Simulation summary

formula  symmetry  method  result
Ca2ZnHfS5  Cmc21  r²SCAN  bulk over shear modulus 1.55; longitudinal sound speed 4.55 km/s; transverse sound speed 2.68 km/s; mean sound speed 2.97 km/s; Debye temperature 318 K; minimum lattice thermal conductivity 0.71 W/(m K)
In₃ZnAu₄Sr₂  No. 115  r²SCAN  density 9.37 g/cm³
Pt₂IrRh  No. 119  r²SCAN  reflectance (450 nm) 76 %; reflectance (550 nm) 79 %; reflectance (633 nm) 79 %; reflectance (650 nm) 80 %
Ir₂La₃Ge₄  No. 12  r²SCAN  mean interband ε2 from 800 to 2500 nm 28